Calculated properties

Within rev-vdW-DF2, CH2CH2OH on EtCp-precovered Mo(110) (2.3 EtCp/nm²) (simulation cell of 1.75 nm² in the surface plane) is found to have a net Bader charge on the adsorbate of -0.56 e, a work function change on adsorption of -0.03 eV and a highest harmonic wavenumber of the adsorbate of 3371 cm-1. Within PBEsol ΔSCF on HSE06 geometries, an O atom (bonded to 1 H at 0.96 Å, 1 Zn at 2.07 Å and 2 Hf at 2.28 to 2.53 Å; bonded to the added H; 0.3 Å into the amorphous In3GaZn2O8 from the interface) at N on O's site with added H (charge +6; 1.2 Å into the amorphous In3GaZn2O8 from the interface) in a stack of amorphous HfO2 on amorphous In3GaZn2O8 (remark: atoms' shifts narrowly missed their lab check; one small model of the interface; includes a wider rearrangement of the stack; atoms move off their sites) is found to have a core-level O 1s binding-energy shift (relative to the mean line inside the amorphous In3GaZn2O8 without the defect) of 2.16 eV, an initial-state part of the O 1s shift (relative to the mean line inside the amorphous In3GaZn2O8 without the defect) of 1.39 eV and a final-state (screening) part of the O 1s shift (relative to the mean line inside the amorphous In3GaZn2O8 without the defect) of 0.77 eV. Within r²SCAN-D4/SMD//B3LYP-D4, H3PO4-mediated Ge–O cleavage of Ge(OH)3-OSiH3 in water (cluster model for the oxide of SiGe) (no explicit water beyond the model, etchant concentration 1 mol·L⁻¹, secondary associative path (not the lowest found)) (remark: this method missed its lab check) is found to have a Gibbs energy barrier at 25 °C (largest rise from the reactants or any minimum reached first) of 39.3 kJ/mol. The reaction O-H* + InMe3 → O-InMe2* + CH4 (first ligand exchange) on mixed OH- and H-terminated Ge(100)-(2×1), one of each on every dimer, OH all on one side of the dimer row (1.28 nm² slab cell) was studied in transition-state theory on r²SCAN+rVV10 (remark: this method missed its lab check on barriers), where its log10 of the rate of crossing the barrier in s⁻¹ (from the gas at 1 Torr, per free site, 200 °C) equals 2.9, its log10 of the rate of crossing the barrier in s⁻¹ (from the gas at 1 Torr, per free site, 300 °C) equals 2.4, its log10 of the rate of crossing the barrier in s⁻¹ (from the gas at 1 Torr, per free site, 400 °C) equals 2.0, its log10 of the rate constant of crossing the barrier in s⁻¹ (from the adsorbed state, 100 °C) equals 3.8, its log10 of the rate constant of crossing the barrier in s⁻¹ (from the adsorbed state, 200 °C) equals 5.8 and its log10 of the rate constant of crossing the barrier in s⁻¹ (from the adsorbed state, 300 °C) equals 7.0. An ordered alloy with Y substituting for 1 of 6 Al atoms in aluminum nitride (AlN) (space group No. 186) (wurtzite phase, neutral Al5YN6 cell with P31m symmetry) was studied in r2SCAN (remark: good to about 1 Å³), where its volume change per Y atom (from the pure host) equals 12.6 Å³. A Ga atom (bonded to 4 O; 3.90 Å from the defect) at an O vacancy with one H 3.7 Å away (charge -1; as H on metal; the missing O was bonded to 1 In and 2 Zn; the metals nearest to the vacant site are In at 1.7 Å, Zn at 1.8 Å, Zn at 1.9 Å, Zn at 2.5 Å and Zn at 3.2 Å) in low-density amorphous InGaZnO4 (5.24 g/cm³) was studied in r2SCAN (remark: not checked against measurements; a learned potential made the glass; metals trap two of the electrons, and in HSE06 such forms are almost never as stable as charge +1; without the cell's charged background, about 0.2 eV higher per unit of positive charge; with the core hole its sign may differ), where its initial-state Ga 1s binding-energy shift (relative to its element's mean in the defect-free film) equals -0.08 eV and its initial-state Ga 1s binding-energy shift (relative to the same atom without the defect) equals -0.03 eV. The P interstitial (P_i) in cubic lanthana was studied in G0W0@r²SCAN + r²SCAN relaxation energies (remark: a lower state may be missing; r2SCAN misplaces the host's 4f levels; the host's gap may be too narrow; not converged with the cell's size; not checked against measurements), where its transition level above valence band (-1/-3) equals 3.84 eV. A complex of a vacant N site and a C substitutional on B (Va_N–C_B) in h-boron nitride (space group No. 194) (at the measured lattice, charge -1, spin 1/2, about C1 symmetry, nucleus: N with 3 B at 1.42 to 1.63 Å, part of the defect, 2.8 Å from the atom with the most spin) was studied in HSE06 (remark: this charge is never the stable one), where its principal ¹⁴N hyperfine value (smallest in size) equals -0.06 MHz, its principal ¹⁴N hyperfine value (middle in size) equals -0.11 MHz, its principal ¹⁴N hyperfine value (largest in size) equals 0.92 MHz and its core-polarization part of the isotropic ¹⁴N hyperfine coupling equals -0.18 MHz. Within LAK on r²SCAN geometries, an In atom (bonded to 4 O; to 5 O without the defect; 2.35 Å from the defect) at an O vacancy (charge 0; the missing O was bonded to 3 In and 1 Zn; nearest metals Zn at 1.6 Å, In at 2.1 Å, In at 2.3 Å, In at 2.8 Å and In at 2.9 Å) in amorphous 5:1:6 indium-gallium-zinc oxide (remark: such values missed their lab check, which had only other elements; a learned potential made the glass) is found to have a quadrupole coupling C_Q of ¹¹⁵In of 260 MHz. An Ir substitutional on Ti (Ir_Ti) in rutile titania (charge +2, spin 3/2, about D2h symmetry, nucleus: Ti with 6 O at 1.93 to 2.06 Å, 3.63 Å from the atom with the most spin, mean of 4 alike) was studied in r²SCAN on HSE06 geometries, where its net spin on the atom (in its Voronoi cell) equals 0.003 electrons. Within r2SCAN, V_Si at the Pd-terminated (11-20) surface of Fe2P-type Pd2Si (unreconstructed surface, lowest-energy termination) (remark: not checked against measurements; its lowest form is Pd vacancy plus Pd on Si's site; a lower path may exist; this ideal face wouldn't be stable in equilibrium; the crystal distorts easily, so it may depend on the cell) is found to have a magnitude of the saddle's imaginary frequency (along [001]) of 1.2 THz. Within r2SCAN, C on O's site next to N on O's site in alpha-Al2O3 (space group R-3c) (charge +1, C1 symmetry, atom: the defect's C, with 1 N, 3 Al and 1 O as neighbours) (remark: the ground state's spin is unsure) is found to have an on-site force constant (stiffest axis, with all other atoms held) of 40.9 eV/Å², an on-site force constant (middle axis, with all other atoms held) of 18.7 eV/Å² and an on-site force constant (softest axis, with all other atoms held) of 12.2 eV/Å². Within r²SCAN on rescaled PBEsol geometries, a free-standing 0.4 nm thick (111) film of Ni (space group Fm-3m) (2 atomic layers, 300 K, current along [1-21]) (remark: not checked against measurements) is found to have a ballistic conductance per width of 7.86 G₀/nm, a ballistic conductance per cross-sectional area of 1.52 ×10¹⁵ S/m², a ratio to the bulk's ballistic conductance per area of 0.903, a ratio to the bulk's conductivity (at the same constant relaxation time) of 1.04 and a share of the ballistic conductance in the majority spin channel of 38 %. Within r²SCAN molecular dynamics, one impact of a neutral 50 eV Ar atom on fully CH3-terminated Si(111) surface (incident along the surface normal, path 1.03 Å from H at 2.3 Å above the top and 1.30 Å from H at 2.3 Å above the top, substrate at 0 K, depths relative to the highest host atom, positive downward) (remark: the slab is thin for this impact; one trajectory, not a mean) is found to have a depth of the projectile (at 27.5 fs) of -1.23 Å, a depth of the projectile (at 32.2 fs) of -0.63 Å, a depth of the projectile (at 54.1 fs) of 1.87 Å, a depth of the projectile (at 62.1 fs) of 2.64 Å, a depth of the projectile (at 88.6 fs) of 3.27 Å and a depth of the projectile (at 187.4 fs) of 4.77 Å. Within r2SCAN, an O atom (bonded to 3 In; 2.65 Å from the defect) at an O vacancy holding one H (charge +1; as H on metal; the missing O was bonded to 4 In; nearest metals In at 1.9 Å, In at 2.4 Å, In at 2.4 Å, In at 2.8 Å and Zn at 3.5 Å) in amorphous In-Zn oxide (In:Zn = 2:1) (remark: not checked against measurements; a learned potential made the glass; without the cell's charged background, about 0.2 eV higher per unit of positive charge; with the core hole its sign may differ) is found to have an initial-state O 1s binding-energy shift (relative to its element's mean in the defect-free film) of -0.51 eV and an initial-state O 1s binding-energy shift (relative to the same atom without the defect) of 0.32 eV. one Rh atom filling a monovacancy 4.4 Å beneath the Ru(10-11) surface was studied in rev-vdW-DF2, where its height of Rh above the clean surface's top atoms equals -4.37 Å, its displacement of Rh from the lattice site equals 0.00 Å, its distance from Rh to the nearest Ru equals 2.65 Å, its Bader charge of Rh equals -0.20 e and its largest displacement of a host atom equals 0.02 Å. the vapor-phase ligand metathesis of AlF3 with GeH4 giving AlHF2 and GeH3F was studied in collision-limit rate theory on r²SCAN-D4//ωB97X-D3(BJ) (remark: not checked against measurements; no saddle was found, and the real rate may be far lower), where its log10 of an upper bound on the rate constant in cm³ molecule⁻¹ s⁻¹ (100 °C, high-pressure limit) equals -24.4, its log10 of an upper bound on the rate constant in cm³ molecule⁻¹ s⁻¹ (200 °C, high-pressure limit) equals -20.9, its log10 of an upper bound on the rate constant in cm³ molecule⁻¹ s⁻¹ (300 °C, high-pressure limit) equals -18.7 and its log10 of an upper bound on the rate constant in cm³ molecule⁻¹ s⁻¹ (400 °C, high-pressure limit) equals -17.1. Within RPBE, NH2 on the bare ZrN(100) surface (molecular adsorption, coverage 0.73 nm⁻²) (remark: the program warned about an electronic state) is found to have a shortest bond from adsorbate N to surface Zr of 2.42 Å. gaseous YCl2(OSiMe3) (name: dichloro(trimethylsiloxo)yttrium) was studied in binary-encounter-Bethe (BEB) theory on Hartree-Fock orbitals with an ωB97M-V threshold (remark: not checked against measurements), where its peak total electron-impact ionization cross section equals 23.1 Å² and its electron energy at the peak of the ionization cross section equals 73 eV. A complex of the H interstitial and a Mo substitutional on W (H_i–Mo_W) in 2H-tungsten disulphide (2H polytype, at the measured lattice, charge -1, Cs symmetry, local vibrational mode: the highest of 4, mainly a stretch of S-H) was studied in RPBE (remark: rough, as the stretch pulls hard on its neighbours), where its harmonic wavenumber equals 1551 cm-1. a single Pd adatom at an A step (with a square microfacet) of Au(111) was studied in transition-state theory on RPBE with r²SCAN+rVV10's prefactor (remark: the same calculation in r2SCAN+rVV10 missed its lab check on barriers), where its rate per path of descending the step by a hop (25 °C) equals 63000 s⁻¹, its rate per path of descending the step by a hop (100 °C) equals 2.1e+06 s⁻¹, its rate per path of descending the step by a hop (250 °C) equals 1.1e+08 s⁻¹ and its rate per path of descending the step by a hop (400 °C) equals 1e+09 s⁻¹. A vacant S site (Va_S) in sphalerite (zinc sulphide) (N↑ − N↓ equivalent to 1 μB at q = -1 and 0 μB at q = -2) was studied in HSE06, where its transition level above valence band (-1/-2) equals 3.14 eV and its transition level below conduction band (-1/-2) equals 0.24 eV. Within DD-r²SCAN + one-dimensional multiphonon theory with HSE06 coupling, a complex of the H interstitial and a vacant N site (H_i–Va_N) in β-silicon nitride (space group No. 176) (3-fold Si-coordinated N site, mean distance 1.73 Å, total magnetic moment 1 μB for q = +1 and 0 μB for q = 0, metastable configuration for q = 0) (remark: one charge is never the lowest (negative U); a lower electronic state was found; such values missed their lab check badly, and real capture can be far faster) is found to have a direct multiphonon capture cross-section at 300 K (hole capture at charge 0) of 2.9e-19 cm². A surface O atom (bonded to Ga, and to C of the adsorbate; 0.2 Å above the adsorbate-free surface's top heavy atom) beside intact adsorbed acetylacetone (enol) on clean β-Ga2O3(010) surface (0.73 nm⁻² coverage) was studied in r²SCAN on r²SCAN+rVV10 geometries (remark: the surface is metastable, as it has a lower form; at best metastable, as a reacted form is lower; a bond of the surface opens), where its Bader charge of O (ground state) equals -1.21 e and its Bader charge of O (with the core hole, counting its charge) equals -0.73 e. Within rev-vdW-DF2, CO adsorbed on Al-terminated NiAl(100) is found to have a shortest bond from adsorbate C to surface Al of 1.96 Å, a shortest bond from adsorbate C to surface Ni of 2.17 Å, a shortest bond from adsorbate O to surface Al of 1.91 Å and a C-O bond length within the adsorbate of 1.48 Å. Within LDA, a bilayer of α-In2Se3-type Ga2Te3 (fourfold side up) on α-In2Se3-type Ga2Te3 (fourfold side down) in AbBcA CaBbC stacking (sites lettered from the bottom, anions in capitals) (remark: not checked against measurements; rough, as the gap is nearly or fully closed; a layer's own planes slip at some shifts, so it may keep its form only by symmetry) is found to have an interlayer spacing between the facing atomic planes of 3.026 Å, an interlayer shear mode of rigid layers of 13.2 cm-1 and an interlayer breathing mode of rigid layers of 23.8 cm-1. Within r²SCAN+rVV10, the reaction Si-O + HCl → Si-Cl + H-O of one molecule with one Si-O bond in low-density a-SiO2 (one site picked for a low TS, d(Si–O) = 1.62 Å, CN(attacked Si) = 4 O, CN(leaving O) = 2 Si, θ(Si–O–Si) = 129°, pre-reactive complex) (remark: the glass is a bond-switching model) is found to have a distance from the attacked Si to the leaving O of 1.62 Å, a distance from the attacked Si to the molecule's Cl of 3.52 Å, a distance from the molecule's Cl to the transferred H of 1.29 Å and a distance from the leaving O to the transferred H of 3.73 Å. An O atom (neighbours Ga at 1.90 Å (which has 4 O), Ga at 1.99 Å (5 O), In at 2.14 Å (6 O), In at 2.60 Å (5 O); 2.51 Å from the defect) at an O vacancy (charge 0; the missing O was bonded to 1 In and 2 Ga; nearest metals Ga at 1.3 Å, In at 1.9 Å, Ga at 2.0 Å, Zn at 3.3 Å and Ga at 3.4 Å) in amorphous 1:4:1 indium-gallium-zinc oxide was studied in r2SCAN (remark: not checked against measurements; a learned potential made the glass; with the core hole its sign may differ), where its initial-state O 1s binding-energy shift (relative to its element's mean in the defect-free film) equals 0.33 eV and its initial-state O 1s binding-energy shift (relative to the same atom without the defect) equals 0.55 eV. Within r2SCAN, an O atom (neighbours Ga at 1.87 Å (which has 4 O), Ga at 1.88 Å (5 O), Ga at 1.98 Å (4 O); 2.66 Å from the defect) at interstitial H (charge -1; as H on metal; nearest metals Ga at 1.5 Å, Ga at 2.4 Å, Ga at 2.6 Å, Ga at 3.0 Å and Ga at 3.1 Å) in a-GaZnO (Ga:Zn = 5:1) (remark: such values missed their lab check; a learned potential made the glass; usually not the lowest form at this charge) is found to have a quadrupole coupling C_Q of ¹⁷O of 3.73 MHz and a field-gradient asymmetry η of 0.51. Within r2SCAN, the SnS-type monolayer SiGeSe2 with Si and Se in the upper half and Ge and Se in the lower half (optimized after seeding polar displacements) (remark: not checked against measurements; another form is lower than the polar one) is found to have a valence band maximum relative to the vacuum above of -5.509 eV and a conduction band minimum relative to the vacuum above of -3.834 eV. An O atom (bonded to 2 Si at 1.60 Å with an angle of 122°; 4.0 Å from the defect's centre; 2.6 Å into the amorphous SiO2 from the interface) at a Si dangling bond (backed by three Si, a centre of the Pb family) with N in place of the Si (charge 0; 1.2 Å into the Si0.75Ge0.25 from the interface) in a stack of SiO2 on Si0.75Ge0.25(110) biaxially strained to the Si lattice constant was studied in r²SCAN ΔSCF on HSE06 geometries (remark: atoms' shifts narrowly missed their lab check; one small model of the interface), where its core-level O 1s binding-energy shift (relative to the same atom without the defect) equals -0.12 eV. Within PBEsol ΔSCF on r²SCAN+rVV10 geometries, a surface O atom (bonded to 2 Hf, and to Cl of the adsorbate; 0.2 Å below the adsorbate-free surface's top heavy atom) beside reacted ClF3 (split into ClF2 (on O) and F (on Hf)) on fluorinated monoclinic HfO2(001), with 7.6 bridging F per nm² (coverage 0.95 per nm²) (remark: its lab check passed, but had no case like this; one of several forms of this termination; the surface is metastable, as it has a lower form; other products may be lower) is found to have a core-level O 1s binding energy (from the vacuum level of the adsorbate-free surface, calibrated to one measured line) of 537.09 eV and a core-level O 1s binding-energy shift (relative to the substrate's own line) of 0.57 eV.